At the GGA-PBEsol level, diffusion of an interstitial Ni atom along the Σ5[001](310) symmetric tilt GB in NiAl (CsCl structure) (remark: not checked against measurements) shows a defect segregation energy, E<sub>seg</sub>, from the NiAl bulk to the boundary (negative for attraction) of -3.55 eV.